Formula  Symmetry  System  Method  Remark  Result
MoO$_{2}$Br adsorbed on tetragonal MoSi$_{2}$(110) with mixed Mo/Si termination  -  -  detailed balance with unit sticking on optB88-vdW//rev-vdW-DF2  the same calculation in rev-vdW-DF2 missed its lab check on binding energies  log10 of the desorption rate constant in s⁻¹ (200 °C) -29.6; log10 of the desorption rate constant in s⁻¹ (300 °C) -21.2; log10 of the desorption rate constant in s⁻¹ (400 °C) -15.4
non-crystalline In-Zn oxide of metal composition In:Zn = 5:1  -  O atom (of those within 4 Å) whose 1s level changes most at an O vacancy (charge 0)  r2SCAN with a full core hole  such values missed their lab check; a learned potential made the glass; most sites may ionize in a larger cell; some sites aren't minima in HSE06; some sites include a lasting rearrangement of the glass  shift of the centroid of the O K-edge absorption (relative to the same atom without the defect, mean over 21 sites) -0.02 eV; shift of the centroid of the O K-edge absorption (relative to the same atom without the defect, lowest of 21 sites) -0.49 eV; shift of the centroid of the O K-edge absorption (relative to the same atom without the defect, highest of 21 sites) 0.41 eV; scatter (1σ) of the shift of the centroid of the O K-edge absorption (over 21 sites) 0.25 eV; shift of the centroid of the O K-edge absorption (relative to the same atom without the defect, mean over the 3 sites where it's bonded to 2 In and 2 Zn) 0.02 eV; shift of the centroid of the O K-edge absorption (relative to the same atom without the defect, mean over the 4 sites where it's bonded to 3 In) 0.14 eV
alpha-quartz SiO$_{2}$  P3$_{2}$21, no. 154  substitutional Cd impurity at the Si site, charge +2, spin 2, about C2 symmetry, nucleus: Si with 4 O at 1.60 to 1.63 Å, 3.59 Å from the atom with the most spin, mean of 2 alike  DFT-HSE06  a lower, rearranged state exists; the ground state is unsure; the isotropic part lacks core polarization  isotropic ²⁹Si hyperfine coupling a 0.85 MHz; axial ²⁹Si hyperfine coupling b (A∥ = a + 2b) -0.12 MHz
gaseous Ta(SiH2ClNC(CH3)3)(N(CH3)2)3Cl  -  -  ωB97X-D3(BJ)  -  dipole moment 3.67 D